{"formula": "C₆H₁₇Cl₃GeO₂P₂", "sg": "P1̄, triclinic", "xc": "r2SCAN+rVV10", "calculated least direct gap [eV]": 4.07}
{"formula": "CoInSn", "sg": "F4̄3m, cubic", "xc": "r2SCAN", "sizes of spin moments (with spin-orbit coupling, Co) [μB]": 0.80}
{"formula": "Ta₆MnGa", "sg": "Pm3̄, cubic", "xc": "r2SCAN", "elastic constant (C11) [GPa]": 365, "elastic constant (C12) [GPa]": 93.1, "elastic constant (C44) [GPa]": 88.6}
{"formula": "C₁₄H₂₀Cl₂N₂Na₂O₇S₂", "sg": "C2, monoclinic", "xc": "HSE06", "calculated band gap [eV]": 4.73}
{"formula": "U₃Pt₄", "sg": "R3̄, rhombohedral", "xc": "r2SCAN", "volume [Å³/atom]": 21.2}
{"formula": "BaCaAu₄Bi₂", "sg": "R3̄m, rhombohedral", "xc": "r2SCAN+rVV10", "volume [Å³/atom]": 25.0}
{"formula": "GeTe3", "sg": "Pmm2", "xc": "r2SCAN+rVV10", "width of hyperbolic range [eV]": 0.00, "mean interband ε2 from 800 to 2500 nm": 20}
{"formula": "Ta₃SeIBr₆", "sg": "P3m1, trigonal", "xc": "r2SCAN+rVV10 shifted to the HSE06 gap", "refractive index at long wavelengths": 2.62, "electronic permittivity": 6.85, "refractive index at 589 nm": 2.48, "birefringence at long wavelengths": 0.306, "birefringence at 589 nm": 0.540, "onset of direct absorption at 1 per μm [eV]": 1.52}
{"formula": "Zr2Mn3Al", "sg": "C2/m", "xc": "r2SCAN", "bulk modulus [GPa]": 89}
{"formula": "HfSnS₂", "sg": "R3̄m, rhombohedral", "xc": "r2SCAN", "calculated band gap with spin-orbit coupling [eV]": 0.00}
{"formula": "La₃Ni₇Rh₂", "sg": "R3̄m, rhombohedral", "xc": "r2SCAN", "resistivity times mean free path along worst axis [×10⁻¹⁶ Ω m²]": 24.1, "spin polarisation of current [%]": 10}
{"formula": "antimony(V) chloride", "sg": "P6₃/mmc, hexagonal", "xc": "r2SCAN+SOC", "valence spin splitting [meV]": 0.00, "valence spin splitting coefficient α [eV Å]": 0.00, "conduction spin splitting [meV]": 0.00, "conduction spin splitting coefficient α [eV Å]": 0.00}